Simulation summary

compound; space group; system; method; remark; result
ordered Ir₃In₀.₅Al₀.₅; No. 123; -; r2SCAN; -; "cell parameter a 3.896 Å; unit-cell parameter c 7.775 Å"
Sc₂MoGa₅; No. 107; (100) surface, t_film = 12.3 Å; HSE06; -; E_vac − E_F 4.38 eV
YHBrI; No. 164; free-standing 2D crystal, number of layers: 3; r2SCAN+D3(BJ); doubtful; ionization potential (IP) 6.28 eV
Zr₈C₄O₃; No. 12; neutral O vacancy (VO) (site 1 of 2), 30-atom supercell; GAM; -; DOS near E_F (about ±0.4 eV) 0.339 states/eV per atom
YSc₂Al₃N₆; No. 164; neutral Al-on-Y antisite defect (AlY), 48-atom supercell; r2SCAN+rVV10; -; "computed width of the largest electronic gap close to E_F 0.646 eV; computed E_LUMO − E_HOMO 0.646 eV"
MgScPd₆; No. 123; neutral Mg vacancy (VMg), 32-atom cell, chemical potentials of the pure elements; MACE-MPA-0 (machine-learned potential); -; energy of formation 3.11 eV
RbAg3Te2; C2/m; -; HISS+SOC; -; computed smallest valence-to-conduction band gap at the same k-point 1.091 eV
Pb₃Sn₂Se₄Te; No. 160; (11-20) surface, t_film = 8.6 Å; HSE06; -; computed band gap E_g 1.35 eV
Zr₃RuFe₂; No. 123; -; PET-OMat-S (machine-learned potential); -; "Voigt–Reuss–Hill shear modulus 67.85 GPa; Young's modulus E in the Hill approximation 178.2 GPa; elastic constant C11 295.3 GPa; elastic constant C12 88.61 GPa; elastic constant C13 92.30 GPa; elastic constant C33 294.1 GPa"
LiNi₂Si; -; (110)-oriented film, thickness of about 10 Å, with substitution of the outermost Li by Cu; PBEsol; -; DOS near E_F (about ±0.2 eV) 0.537 states/eV per atom
Mg₃Ni₅O₈; No. 166; Pt atom occupying a Ni lattice site (PtNi) (site 1 of 3), substituted fraction x = 1/10; PBEsol; "not the ground state; doubtful: the moment doesn't fit the electron count, so bands are partly filled on this k-mesh"; "DOS near E_F (about ±0.4 eV) 0.191 states/eV per atom; DOS spin polarization near E_F -51.50 %; net μ_spin per cell 12.91 μ_B; largest atomic spin magnetic moment 1.556 μ_B"
CoSb₂O₃Br₂; No. 2; free-standing 2D crystal, 1L; r2SCAN+rVV10; "not the ground state; doubtful"; average electron effective mass 3.84 m_0